Crystal, Symmetry, Theory, Volume [Å³/atom]
Sr₂AgP, "R3̄m, rhombohedral", MACE-MPA-0 (machine-learned potential), 33